First-principles data

Calculations on a Ga atom (neighbours O at 1.83, 1.89, 1.97, 1.99 and 2.02 Å; nearest metal Ga at 2.81 Å; 6.76 Å from the defect) at an O vacancy holding one H (charge 0; as H on metal; the missing O was bonded to 2 Ga and 1 Zn; nearest metals Zn at 1.8 Å, Ga at 2.0 Å, Ga at 2.8 Å, Ga at 3.7 Å and Ga at 4.0 Å) in low-density amorphous structure of InGaZnO4 at 5.24 grams per cubic centimetre with LAK on r2SCAN geometries (remark: a learned potential made the glass; this form is never the stable one in HSE06) yield a l = 0 component of the spin population in the atom's PAW augmentation sphere of 0.003 electrons, a spin-up minus spin-down p occupancy of the atom's PAW sphere of 0.001 electrons and a spin-up minus spin-down d occupation in the atom's PAW sphere of 0.000 electrons.